Q: What does PET-OMat-S+D3(BJ) (machine-learned potential) give for a freestanding sheet of β-InSe (1 layer)?
A: The cleaving energy is 0.31 J m⁻².

Q: What does PET-MAD-S 1.6+D3(BJ) (machine-learned potential) give for a freestanding sheet of Hf$_{2}$TiS$_{6}$ (space group C2/m, No. 12) (2 layers)?
A: The cleaving energy is 0.41 J m⁻².

Q: What does PBE+D3(BJ) give for a freestanding sheet of GeS$_{2}$ (space group P4$_{2}$/nmc, No. 137) (2 layers)?
A: The cleaving energy is 0.33 J m⁻².

Task: estimate the PBE+D3(BJ) result for a sheet of GaSe (space group P-6m2) (3 layers).
Answer: cleaving energy 0.31 J m⁻²

Q: What does PBE+D3(BJ) give for a freestanding sheet of ordered CuS$_{0.5}$Te$_{0.5}$ (space group P4mm, No. 99) (3 layers)?
A: The cleaving energy is 0.86 J m⁻².

Q: What does PBE+D3(BJ) give for a freestanding sheet of romarchite (SnO) (1 layer)?
A: The cleaving energy is 0.55 J m⁻².

Q: What does PBE+D3(BJ) give for a freestanding sheet of BiSbSTe$_{2}$ (space group R3m, No. 160) (2 layers)?
A: The cleaving energy is 0.53 J m⁻².

Task: estimate the rev-vdW-DF2 result for a sheet of rhombohedral GeSe (space group R3m) (2 layers).
Answer: cleaving energy 0.75 J m⁻²

Q: What does MACE-MPA-0+D3(BJ) (machine-learned potential) give for a freestanding sheet of ordered Sb$_{2}$Se$_{1.5}$Te$_{1.5}$ (space group Pm, No. 6) (1 layer)?
A: The cleaving energy is 0.53 J m⁻².

Q: What does PET-OMAD-S+D3(BJ) (machine-learned potential) give for a freestanding sheet of Mo$_{3}$S$_{4}$Se$_{2}$ (space group Cm, No. 8) (1 layer)?
A: The cleaving energy is 0.89 J m⁻².

Task: estimate the PBE+D3(BJ) result for a freestanding sheet of HfSSe (space group P3m1, No. 156) (2 layers).
Answer: cleaving energy 0.43 J m⁻²

Q: What does LDA give for a freestanding sheet of ordered Hf$_{0.5}$Zr$_{0.5}$Se$_{1.5}$Te$_{0.5}$ (space group Pm, No. 6) (2 layers)?
A: The cleaving energy is 0.31 J m⁻².

Q: What does r2SCAN+D3(BJ) give for a sheet of Mo2S3Se (space group P21/m) (2 layers)?
A: The cleaving energy is 0.45 J m⁻².

Task: estimate the PET-OMat-S+D3(BJ) (machine-learned potential) result for a freestanding sheet of Mo$_{3}$S$_{4}$SeTe (space group Cm, No. 8) (3 layers).
Answer: cleaving energy 0.54 J m⁻²

Q: What does PBEsol+D3(BJ) give for a freestanding sheet of Sn$_{2}$GeSe$_{6}$ (space group P$\bar{3}$1m, No. 162) (1 layer)?
A: The cleaving energy is 0.59 J m⁻².

Task: estimate the MACE-MPA-0+D3(BJ) (machine-learned potential) result for a freestanding sheet of BiSbSe$_{2}$Te (space group R3m, No. 160) (3 layers).
Answer: cleaving energy 0.40 J m⁻²